Mg₂Pd₅Sn intermetallic (Pbam), (031)-oriented surface | r²SCAN | surface energy per unit area: 1.4 J/m2
pyrochlore Sm₂Ti₂O₇ | r²SCAN | ΔH_f: -3.6 eV/atom
Be2SnSiP4 (I-4) | HSE06 | minimum site-exchange energy of two unlike atoms: 0.06 eV
hexagonal Ta₂N (P3̄1m), (112̄1)-oriented surface | r²SCAN (remark: on (11−21), with the saddle 0.53 eV below the gas) | dissociative adsorption barrier of gas-phase H₂ (r2SCAN): 0 eV
BeGa2S4 (I-4), (100) surface | r²SCAN | surface energy per unit area: 0.6 J/m2
Al₃₂C₁₆OSe₈S₇ (I4̄) | r2SCANh | atomic volume: 15 Å^3/atom
SmNb2N4 (Cmcm), (130) surface | r²SCAN | work function φ: 2.6 eV
ZnAlPS (R3m), P on S's site | the study of a defect (r2SCAN, against HSE06's band edges, with one trapped carrier's self-interaction removed) | ΔH_f of the defect at E_F = E_VBM + E_g/2 in its most favorable growth limit: 0.14 eV